First-principles data

Crystal, Space group, Case, Theory, Result
β-tungsten diphosphide, -, "Al atom occupying a W lattice site, with 25% aluminum", DFT-r2SCAN, DOS within ~0.4 eV of EF 0.273 states/eV per atom
monoclinic VSn2TaSe8, P2/m, "Bi atom occupying a Se lattice site (next to 1 Sn and 2 Ta), sublattice concentration 1/16", r²SCAN+D3(BJ), DOS within ~0.4 eV of EF 0.308 states/eV per atom; spin polarization near EF 33.52 %; total spin magnetic moment of the cell 3.706 Bohr magnetons; max. atomic spin moment ms 1.678 Bohr magnetons
orthorhombic Ti3Ta2NbRu6, Fmm2, "Hf atom occupying a Ti lattice site (site 3 of 3), sublattice concentration 1/6", DFT-r2SCAN, DOS within ~0.4 eV of EF 1.026 states/eV per atom
cubic MgScPdNi, F-43m, "neutral Pd-on-Sc antisite defect, cell size N_atoms = 32", DFT-HSE06, DOS within ~0.4 eV of EF 0.447 states/eV per atom
Pt3Pd3Ge2Si, P3, -, OFR2, DOS within ~0.4 eV of EF 0.208 states/eV per atom
L10 AuCu, P4/mmm, "Be atom occupying a Cu lattice site, sublattice concentration 1/16", DFT-PBEsol, DOS within ~0.4 eV of EF 0.297 states/eV per atom
tetragonal La2YGaN, P4/mmm, "neutral native Y interstitial, cell size N_atoms = 30", DFT-HSE06, DOS within ~0.4 eV of EF 0.409 states/eV per atom
Ca2PdNiAs4, Pm, -, DFT-PBEsol, DOS within ~0.4 eV of EF 0.372 states/eV per atom
WMo3CrC5, Amm2, "Cu substituting for Cr, 1 in 5", vdW-DF-C09, DOS within ~0.4 eV of EF 0.294 states/eV per atom
La2TiIr4Ge3, P-4m2, -, DFT-HSE06, DOS within ~0.4 eV of EF 0.474 states/eV per atom
trigonal Pt2In3, P-3m1, "Hf atom occupying an In lattice site (11-fold site), with 5.56% hafnium", MS0, DOS within ~0.4 eV of EF 0.247 states/eV per atom
orthorhombic Hf2TiVTa4Ge4, Amm2, -, MS2, DOS within ~0.4 eV of EF 0.507 states/eV per atom
CrB-type niobium monoboride, -, -, vdW-DF2, DOS within ~0.4 eV of EF 0.254 states/eV per atom
Al4Zr2C5, C2/m, "In substituting for Al (site 1 of 2), 1 in 12", SG4, DOS within ~0.4 eV of EF 0.171 states/eV per atom
tetragonal LaPt2AlSi, P4/nmm, "neutral Al-on-Pt antisite defect (5-fold site), cell size N_atoms = 40", r²SCAN+SOC, DOS within ~0.4 eV of EF 0.557 states/eV per atom
LaY2B6, R-3m, -, vdW-DF-C09, DOS within ~0.4 eV of EF 0.420 states/eV per atom
AgPd5Al9, R3, -, HSE03+SOC, DOS within ~0.4 eV of EF 0.193 states/eV per atom
monoclinic CaMg8Rh4, C2/m, "neutral native Rh interstitial, cell size N_atoms = 26", DFT-PBEsol, DOS within ~0.4 eV of EF 0.538 states/eV per atom
trigonal PtSeTe, P3m1, "neutral native Pt interstitial, cell size N_atoms = 45", rVV10, DOS within ~0.4 eV of EF 0.420 states/eV per atom
monoclinic TaSn3SSe7, Pm, -, optB88-vdW, DOS within ~0.4 eV of EF 0.209 states/eV per atom
tetragonal CrPt12Pd3, P4/mmm, -, SCAN+rVV10, DOS within ~0.4 eV of EF 1.279 states/eV per atom; spin polarization near EF 17.11 %; max. atomic spin moment ms 3.034 Bohr magnetons
double perovskite Cs2NaYbCl6, -, "Sr atom occupying a Na lattice site, sublattice concentration 1/4", DFT-HSE06, DOS within ~0.4 eV of EF 0.705 states/eV per atom
YAuBi2, P4/mmm, "Pb substituting for Bi, 1 in 16", DFT-PBEsol, DOS within ~0.4 eV of EF 0.471 states/eV per atom
Sc8CN3, R-3m, -, DFT (LDA), DOS within ~0.4 eV of EF 0.734 states/eV per atom
D88 Zr5Si3, -, "Ag atom occupying a Zr lattice site (8-fold site), sublattice concentration 1/20", AM05, DOS within ~0.4 eV of EF 0.581 states/eV per atom
Ti4AlCN2, P63/mmc, -, M06-SX, DOS within ~0.4 eV of EF 0.251 states/eV per atom
monoclinic Fe5Co3B8, Pm, "neutral B vacancy defect (site 6 of 8), cell size N_atoms = 32", DFT-r2SCAN, DOS within ~0.4 eV of EF 0.545 states/eV per atom; spin polarization near EF -33.31 %; total spin magnetic moment of the cell 17.43 Bohr magnetons; max. atomic spin moment ms 2.183 Bohr magnetons
orthorhombic HfCu2Ni, Pmn21, -, HISS, DOS within ~0.4 eV of EF 0.337 states/eV per atom
1T-platinum ditelluride, -, "Sn atom occupying a Te lattice site, with 8.33% tin", DFT-r2SCAN, DOS within ~0.4 eV of EF 0.316 states/eV per atom
Y3RhPd2In2Sn, Cm, -, DFT (LDA), DOS within ~0.4 eV of EF 0.650 states/eV per atom
orthorhombic Pd8AuSn2, Immm, "neutral Pd-on-Sn antisite defect, cell size N_atoms = 33", rMS-RPBEl, DOS within ~0.4 eV of EF 0.680 states/eV per atom
tetragonal BaIrGa6, P4/mmm, "neutral Ga-on-Ir antisite defect, cell size N_atoms = 32", vdW-DF-C09, DOS within ~0.4 eV of EF 0.344 states/eV per atom